First-principles data

| crystal | symmetry | case | theory | mean atomic volume [Å3/atom] |
|---|---|---|---|---|
| PbMgSSe | P63mc, no. 186 | 1 GPa | LDA | 25.2 |
| SnVS4 | P2/m, no. 10 | - | rVV10 | 20.9 |
| Ta2Pd | P4/nmm, no. 129 | 2 GPa | vdW-DF-cx | 16.5 |
| MnGaSi | I4/mmm, no. 139 | -2% (001) biaxial strain | HSE | 12.8 |